Simulation summary

We ran DFT-r2SCAN on the P–vacancy complex (PSi–VSi) in 4H-carborundum (h and k Si sites, moment 3 μB for q = 0 and 2 μB for q = -1, metastable structure for q = -1) (remark: the spin is unsure; such values missed their lab check) and found that its relaxation energy in charge state 0, from the equilibrium geometry of charge state -1 is 0.26 eV, its Huang–Rhys factor on the q = 0 potential energy surface, starting from the q = -1 structure is 3.7, its 1D effective phonon energy ħΩ, charge 0, 0/-1 CCD is 59 meV, its relaxation energy in charge state -1, from the equilibrium geometry of charge state 0 is 0.26 eV, its Huang–Rhys factor on the q = -1 potential energy surface, starting from the q = 0 structure is 3.6 and its 1D effective phonon energy ħΩ, charge -1, 0/-1 CCD is 61 meV. When N on Si's site next to S on Si's site in diamond cubic Si (space group Fd-3m) (net spin 0 μB at charge +1 and 1 μB at charge 0) is calculated with DD-r2SCAN (remark: depends on the cell's size), the (+/0) level relative to the valence band maximum is 1.00 eV and the (+/0) level's depth below the conduction band minimum is 0.15 eV. We ran DFT-r2SCAN on an O atom (bonded to 1 In and 2 Ga; 3.27 Å from the defect) at an O vacancy holding two H (charge 0; as two H on metals; the missing O was bonded to 3 Ga; nearest metals Ga at 1.9 Å, Ga at 2.3 Å, Ga at 2.4 Å, Ga at 2.9 Å and Ga at 3.0 Å) in indium gallium oxide (amorphous, 1 In per 2 Ga) (remark: not checked against measurements; a learned potential made the glass; with the core hole its sign may differ) and found that its O 1s BE shift (initial state only) vs. mean O BE of the defect-free film is -0.77 eV and its initial-state chemical shift of the O 1s XPS binding energy from the same atom's defect-free value is 0.06 eV. We ran DFT-r2SCAN on an O atom (bonded to 4 In; 3.58 Å from the defect) at an O vacancy (charge 0; the missing O was bonded to 3 In; nearest metals In at 1.7 Å, In at 1.8 Å, In at 2.1 Å, In at 3.5 Å and In at 3.8 Å) in indium zinc oxide (amorphous, 5 In per 1 Zn) (remark: not checked against measurements; a learned potential made the glass; it may ionize in a larger cell; with the core hole its sign may differ) and found that its O 1s BE shift (initial state only) vs. mean O BE of the defect-free film is 0.20 eV and its initial-state chemical shift of the O 1s XPS binding energy from the same atom's defect-free value is -0.19 eV.